Calculated properties

transition-state theory on optB88-vdW//r²SCAN+rVV10 run on hydroxylated m-ZrO₂(1̄11) with 4.5 × 10¹⁴ bridging OH/cm², reaction O-H* + Hf(NMe2)4 → O-Hf(NMe2)3* + HNMe2 (Hf(NMe2)4 = tetrakis(dimethylamido)hafnium) at a full inhibitor layer of trimethoxy(propyl)silane (bound by Si(nPr)(OMe)3 + H* → SiC5H13O2* + CH4O; 2.3 per nm²), less one molecule per cell,, 1.33 nm² supercell, gas pressure 10 Pa (remark: not checked against measurements; with estimated vibrations) finished: log10 of the net rate per site in s⁻¹, ignoring competing reactions (150 °C) = 4.1, log10 of the net rate per site in s⁻¹, ignoring competing reactions (250 °C) = 4.1, log10 of the net rate per site in s⁻¹, ignoring competing reactions (350 °C) = 4.0
HSE06 + Boltzmann transport with a constant mean free path run on SrHg₂In₂ (I4/mmm, tetragonal), at the r2SCAN equilibrium geometry (remark: the same calculation in r2SCAN missed its lab check) finished: apparent carrier density from the size of the mean Hall coefficient at 295 K = 3.13 ×10²² cm⁻³, Hall mobility at 295 K per nm of mean free path = 1.38 cm²/(V s)
HSE06 on r²SCAN geometries run on amorphous In-Ga mixed oxide with a molar In-to-Ga ratio of 2:1, O atom (bonded to 2 In and 1 Ga; 2.77 Å from the defect) at interstitial H (charge -1; as H on metal; nearest metals In at 1.8 Å, In at 2.2 Å, Ga at 2.3 Å, In at 2.6 Å and Ga at 3.5 Å) (remark: such values missed their lab check; a learned potential made the glass; usually not the lowest form at this charge; the sign means little, as η is near 1) finished: quadrupole coupling C_Q of ¹⁷O = -3.51 MHz
transition-state theory on ωB97M-V//PBE0-D3(BJ) run on gas-phase reaction Ge(OiPr)2 → GeH(OiPr) + Me2CO (remark: not checked against measurements; the saddle lies below the separated products) finished: log10 of the high-pressure rate constant in s⁻¹ (200 °C) = -1.6, log10 of the high-pressure rate constant in s⁻¹ (300 °C) = 1.0, log10 of the high-pressure rate constant in s⁻¹ (400 °C) = 2.9
RPBE run on hcp Ru (112̄2)[11̄00] symmetrical tilt grain boundary containing Al, solute coverage 1.06 atoms/nm² (remark: the same calculation in r2SCAN missed its lab check) finished: segregation energy from its most stable site in bulk Ru (negative if bound) (most stable site) = -0.29 eV
r²SCAN with a full core hole run on amorphous indium gallium zinc oxide with an atomic ratio of In:Ga:Zn = 1:3:2, O atom (neighbours Ga at 1.85 Å (which has 4 O), Ga at 1.89 Å (4 O), Zn at 1.98 Å (4 O)), defect-free, melt-quenched sample 1, broadened by 1 eV, energy scale aligned to the experimental peak of ZnO (remark: such values missed their lab check; a learned potential made the glass) finished: onset of the O K-edge absorption (where the cross-section reaches 0.25 Mb) = 532.73 eV, centroid of the O K-edge absorption (over 528 to 548 eV) = 538.50 eV, peak energy of the O K-edge absorption (1st of 3 peaks) = 535.2 eV, peak energy of the O K-edge absorption (2nd of 3 peaks) = 539.9 eV, peak energy of the O K-edge absorption (3rd of 3 peaks) = 544.2 eV
r²SCAN ΔSCF on r²SCAN+rVV10 geometries run on bare a-InGaZnO₄, Cl atom (bonded to Mo, and to Zn of the surface) of intact adsorbed MoO2Cl2, θ = 0.86 nm⁻² (remark: not checked against measurements; one small patch, and a learned potential made the glass; partly dissociated, with a bond stretched by over 18%; at best metastable, as a reacted form is lower) finished: core-level Cl 2p3/2 binding-energy shift (relative to Cl bonded to Mo in gaseous MoO2Cl2) = -1.18 eV, initial-state part of the Cl 2p3/2 shift (relative to Cl bonded to Mo in gaseous MoO2Cl2) = 0.16 eV, final-state (screening) part of the Cl 2p3/2 shift (relative to Cl bonded to Mo in gaseous MoO2Cl2) = -1.34 eV
harmonic transition-state theory on RPBE//rev-vdW-DF2 run on the reaction CH2CCH* → CHCCH* + H* on Co/Si-terminated CoSi2(110) finished: log10 of the forward rate constant in s⁻¹ (200 °C) = 2.2, log10 of the forward rate constant in s⁻¹ (300 °C) = 4.2, log10 of the forward rate constant in s⁻¹ (400 °C) = 5.6, log10 of the backward rate constant in s⁻¹ (300 °C, per site at unit coverages) = 7.8
transition-state theory on optB88-vdW//r²SCAN+rVV10 run on W (110), bare, reaction HfCp2Me2 → Hf(C5H5)2Me* + Me* (HfCp2Me2 = bis(cyclopentadienyl)dimethylhafnium) at a full inhibitor layer of acetylacetone (enol) (bound by Hacac → C5H7O2* + ½ H2; 2.7 per nm²), less one molecule per cell,, 1.48 nm² supercell, gas pressure 10 Pa (remark: not checked against measurements; no saddle was found; the products lie above the transition state; with estimated vibrations) finished: log10 of the forward rate per site in s⁻¹, ignoring the reverse reaction (250 °C) = 4.0
ωB97M-V//ωB97X-D3(BJ) run on gas-phase dissociation SiHMe(OEt)2 → SiMe(OEt)2 + H (remark: not checked against measurements) finished: bond dissociation energy at 0 K = 4.11 eV
rev-vdW-DF2 run on AlBrCl₂* → AlCl₂* + Br* on the Al-terminated Al₃Ti(110) surface finished: Al-Br distance in the transition state (breaking bond) = 3.08 Å, magnitude of the transition state's imaginary frequency (rigid slab) = 48 cm-1, net Bader charge on the adsorbate in the transition state = -1.37 e, zero-point correction to the forward barrier = -0.01 eV
r²SCAN+rVV10 run on hydroxylated α-Al₂O₃(0001) (15.3 bridging OH/nm²), band of the bend of OH bonded to two Al and Hf (the lower in wavenumber of 2 such; 2 modes per cell) at the reacting site after the step O-HfCl3* + H2O → O-HfCl2(OH)* + HCl (earlier: HfCl4 binds at O-H and loses Cl as HCl), supercell cross-section 1.4 nm² (remark: such values missed their lab check in r2SCAN+rVV10; the product may have lower forms; less sure, as it couples to atoms that were held) finished: harmonic wavenumber (intensity-weighted mean) = 861 cm-1, harmonic wavenumber with D in place of H = 677 cm-1
DD-PBE0 on HSE06 geometries run on bixbyite In₂O₃, indium-site copper, charge -1, spin 1/2, on the In site with 6 O at a mean 2.19 Å, about C2 symmetry, nucleus: In with 6 O at 2.13 to 2.23 Å, 3.72 Å from the atom with the most spin, mean of 2 alike (remark: the isotropic part lacks core polarization) finished: isotropic ¹¹⁵In hyperfine coupling a = -3.87 MHz, axial ¹¹⁵In hyperfine coupling b (A∥ = a + 2b) = 1.16 MHz
r²SCAN + T-matrix and Boltzmann transport run on β-Ga₂O₃ (C2/m, monoclinic), gallium-site antimony, octahedral Ga site, +2 charge state, free-carrier scattering neglected, defect concentration 1×10²⁰ cm⁻³, directionally averaged (remark: this method missed its lab check on dopants that give free carriers; the defect's scattering is probably a little low) finished: lattice thermal conductivity at 300 K (with only the defect's force-constant change) = 17.3 W/(m K)
r²SCAN run on CoSi (P2₁3, cubic), free-standing (100) slab, 0.66 nm thick,, 12 atomic planes, Co/Si-terminated top and bottom, each cut 0.87 Å above the next Co/Si plane, 300 K, J ∥ lower-σ in-plane <100> axis (remark: not checked against measurements; magnetic here, unlike the bulk, perhaps spuriously; functionals differ widely on its moments) finished: ballistic conductance per width (Fermi level shifted by -0.2 eV) = 2.73 G₀/nm, ballistic conductance per width (Fermi level shifted by -0.1 eV) = 3.31 G₀/nm, ballistic conductance per width (Fermi level shifted by +0.1 eV) = 3.01 G₀/nm, ballistic conductance per width (Fermi level shifted by +0.2 eV) = 2.65 G₀/nm
r²SCAN+rVV10 run on a free-standing (11-20) film of 10 cation layers cut from wurtzite (P63mc) GaN, in-plane lattice relaxed, with areas as cut, bare (remark: not checked against measurements; the k-mesh can miss a band edge) finished: electron affinity (from the bulk band edge, mean of both faces) = 3.80 eV
B2GP-PLYP-D3(BJ)//ωB97X-D3(BJ) run on gas-phase dissociative electron attachment e⁻ + HfH(NMe2) → HfH⁻ + NMe2 (remark: not checked against measurements; the spin-orbit correction may lower a closed shell slightly too much) finished: thermochemical threshold energy at 0 K = 3.99 eV
PBEsol ΔSCF on r²SCAN+rVV10 geometries run on OH-terminated amorphous HfO₂ (6.7 OH nm⁻²), C atom (in C8H25N4Sn; bonded to 3 H and N; one of 8 alike) of reacted Sn(NMe2)4 (turned into C8H25N4Sn (with H from the slab, on Hf and O)), θ = 0.84 nm⁻² (remark: not checked against measurements; one small patch, and a learned potential made the glass; other products may be lower) finished: core-level C 1s binding-energy shift (relative to C bonded to 3 H and N in gaseous Sn(NMe2)4) = -0.63 eV
rev-vdW-DF2 run on formation of Al(N(CH₃)₂)2* and F* from Al(N(CH₃)₂)2F* on the Al₃Ta(110) slab terminated by Al atoms finished: Al-F distance in the transition state (breaking bond) = 3.14 Å, magnitude of the transition state's imaginary frequency (rigid slab) = 120 cm-1, zero-point correction to the forward barrier = -0.03 eV
HSE06 run on α-quartz SiO₂, oxygen-site selenium, spin state with total moment 1 μB for defect charge -1 and 0 μB for defect charge -2, metastable form of the defect at charge -2 (remark: one charge is never the lowest (negative U); it has rearranged away from the named sites) finished: transition level above valence band (-1/-2) = 7.43 eV, transition level below conduction band (-1/-2) = 0.39 eV
PBE0-D3(BJ) run on gas-phase reaction In(NMe2)3 + H2O → In(NMe2)2(OH) + HNMe2 (remark: not checked against measurements) finished: reaction enthalpy at 298 K = -25.6 kJ/mol, reaction entropy at 298 K and 1 bar = 39 J/(mol K)
PBEsol run on In-substituted wurtzite Al₀.₈₃Sc₀.₁₇N (2.08% cation-site substitution), zero stress, one Al₃₉Sc₈InN₄₈ SQS supercell, coherent switching path through the planar layered-hexagonal structure (remark: the same calculation in r2SCAN+rVV10 missed its lab check; real films switch at far lower fields) finished: intrinsic coercive field from the path's steepest slope (forward) = 18.2 MV/cm, intrinsic coercive field from the path's steepest slope (backward) = 18.3 MV/cm
r²SCAN on r²SCAN+rVV10 geometries run on amorphous GeS₂ network, reaction S-S + HF → S-F + H-S of one molecule with one S-S bond, at one 2.05 Å bond picked for a low transition state and as typical, with the attacked S bonded to 1 S and 1 Ge, and the leaving S to 1 S and 1 Ge at an angle of 100° to the bond (remark: barely checked against measurements; a learned potential made the glass; other bonds change too; probably about 0.2 eV too low, to judge by coupled cluster on molecules; the highest of 2 saddles; a higher saddle may lie on the way) finished: transition-state energy (relative to the free gas and the empty glass) = 2.18 eV, activation barrier (from the molecule's lowest state beside the bond) = 2.43 eV
ωB97M-V/C-PCM//B3LYP-D4 run on Ta–N bond cleavage in TaO(OH)₂-NHTaO(OH)₂ (a cluster model of the oxidized tantalum nitride surface) by F⁻ in aqueous solution, 3 additional explicit water molecules, 1 M etchant, pathway in which the metal first binds the incoming group (remark: this method missed its lab check; the metal has fewer neighbors than in many solids, so may react far more easily than its film; the metal may hold too few waters; ωB97M-V's barriers on metals are below measured ones; forms with a further bridge, which can be much lower, were left out) finished: Gibbs energy barrier at 25 °C (largest rise from the reactants or any minimum reached first) = 54.3 kJ/mol, log10 of the Eyring rate per bond in s⁻¹ (25 °C, 1 mol/L of etchant) = 3.3
LAK on r²SCAN geometries run on amorphous In-Zn mixed oxide with a molar In-to-Zn ratio of 1:3, O atom (bonded to 2 In and 2 Zn; 3.41 Å from the defect) at an O vacancy (charge +2; the missing O was bonded to 4 In; nearest metals In at 2.2 Å, In at 2.5 Å, In at 2.6 Å, In at 2.6 Å and Zn at 2.9 Å) (remark: such values missed their lab check; a learned potential made the glass) finished: quadrupole coupling C_Q of ¹⁷O = -2.82 MHz
r²SCAN + Boltzmann transport with a constant mean free path run on antiperovskite Sc₃TlC, at the r2SCAN equilibrium geometry (remark: this method missed its lab check; its Fermi surface is small, so slight doping could change this greatly) finished: ordinary weak-field Hall coefficient at 295 K (negative if electron-like) = -173 ×10⁻¹⁰ m³/C
rev-vdW-DF2 run on decomposition of chemisorbed or physisorbed CH₃CHCH to surface-bound CH₃CCH and H on Al/Co-terminated CoAl(110) finished: C-H distance in the transition state (breaking bond) = 1.51 Å, magnitude of the transition state's imaginary frequency (rigid slab) = 637 cm-1, net Bader charge on the adsorbate in the transition state = -1.15 e, zero-point correction to the forward barrier = -0.14 eV
rev-vdW-DF2 run on Pt in place of one Ta atom 0.8 Å below the Si-terminated TaSi2(10-12) surface finished: height of Pt above the clean surface's top atoms = -1.04 Å, displacement of Pt from the lattice site = 0.26 Å, distance from Pt to the nearest Si = 2.43 Å, Bader charge of Pt = -1.25 e, largest displacement of a host atom = 0.15 Å
r²SCAN run on Ru at the Σ13 (510)[001] symmetric tilt grain boundary in bcc Mo, segregation site: most open Mo, boundary area per solute atom = 0.76 nm² (remark: this method missed its lab check) finished: segregation energy from a substitutional site in bulk Mo (negative if bound) = -0.24 eV
r²SCAN run on amorphous Ga-Zn mixed oxide with a molar Ga-to-Zn ratio of 5:1, Ga atom (neighbours O at 1.88, 1.89, 1.92, 2.02 and 2.30 Å; H at 1.90 Å; nearest metal Zn at 2.84 Å; 1.9 Å from the defect) at an O vacancy holding one H (charge 0; as H on metal; the missing O was bonded to 3 Ga; nearest metals Ga at 1.8 Å, Ga at 2.0 Å, Ga at 2.1 Å, Ga at 3.2 Å and Ga at 3.4 Å) (remark: a learned potential made the glass; it may ionize in a larger cell; this form is never the stable one in HSE06) finished: net s spin on the atom (in its PAW sphere) = 0.005 electrons, net p spin on the atom (in its PAW sphere) = 0.006 electrons, net d spin on the atom (in its PAW sphere) = 0.001 electrons
ωB97M-V//PBE0-D3(BJ) run on gas-phase reaction CHCCHCHCCH → CHCCCCCH + H2 (remark: not checked against measurements) finished: reaction enthalpy at 298 K = 172.7 kJ/mol
scalar-relativistic r²SCAN run on isolated neutral B–Hg atom pair, lowest state found, E(AB) − E(A) − E(B) (remark: not checked against measurements) finished: interaction energy (0.2 Å apart) = 6352.0 eV, interaction energy (0.25 Å apart) = 3926.9 eV, interaction energy (0.3 Å apart) = 2586.0 eV, interaction energy (0.35 Å apart) = 1758.4 eV, interaction energy (0.4 Å apart) = 1229.9 eV, interaction energy (0.45 Å apart) = 886.1 eV